DFT results

| crystal | case | method | spin density integrated over the atom's Voronoi cell [electrons] |
|---|---|---|---|
| 4H-silicon carbide | carbon divacancy (V_C–V_C), 4H polytype, charge +1, spin 1/2, on the hexagonal site of C and the quasi-cubic site of C, about Cs symmetry, nucleus: C with 4 Si at 1.87 to 2.03 Å, 3.43 Å from the atom with the most spin, mean of 2 alike | r²SCAN on HSE06 geometries | 0.047 |